First-principles data

r2SCAN meta-GGA predicts that V_GaH_3 near the interface of amorphous SiO₂ on amorphous InGaZnO₄ (2.6 Å from interface 1 on the amorphous InGaZnO₄ side) (remark: one site in one model; the glass itself may hold the carrier; includes a wider rearrangement of the stack; the same calculation in HSE06 missed its lab check) has a transition level above valence band of amorphous InGaZnO4 (+2/0) of 0.07 eV.